1. SrLaON [Pmma, no. 51]: r2SCAN shifted to the HSE06 gap computed onset above band gap 0.36 eV, onset of direct absorption at 10 per μm 2.87 eV, direct absorption at 589 nm 0.062 per μm, efficiency of an ideal solar cell 0.5 μm thick by direct absorption 12.5 %